Calculations on an O atom (bonded to 2 In and 1 Zn; 3.70 Å from the defect) at an O vacancy holding one H (charge +1; as H on metal; the missing O was bonded to 3 In; nearest metals In at 2.0 Å, In at 2.1 Å, In at 2.3 Å, Zn at 3.1 Å and In at 3.1 Å) in amorphous InGaZnO4 with r2SCAN (remark: not checked against measurements; a learned potential made the glass; without the cell's charged background, about 0.2 eV higher per unit of positive charge; with the core hole its sign may differ) yield an O 1s binding energy shift without final-state effects, relative to the O average in the defect-free film of -0.49 eV and an initial-state contribution to the O 1s binding energy shift, referenced to the same atom with no defect present of 0.01 eV.